Calculated properties

We ran DFT-r2SCAN on Zn3(AsO4)2 [P21/c] (at 300 K) and found that its upper cut-off frequency enclosing 50% of the integrated spectral thermal conductivity κ(ω) for 100 nm grains is 56 cm⁻¹ and its upper cut-off frequency enclosing 90% of the integrated spectral thermal conductivity κ(ω) for 100 nm grains is 223 cm⁻¹.